RbTl3Cr2V2Cl10F2 (P1) / r2SCAN meta-GGA (remark: the magnetic order is undecided) / highest magnetic moment on any atom 3.33 μB / saturation magnetization 0.00 T / energy of the lowest non-ferromagnetic order relative to the ferromagnetic state -90 meV per magnetic atom
CoPd$_{2}$ (P$\bar{3}$m1) / r2SCAN meta-GGA / density ρ 10.86 g/cm3 / ΔE vs. competing phases 40 meV/atom / atomization energy per atom 4.29 eV/atom / total DOS at the Fermi energy 0.92 per eV per atom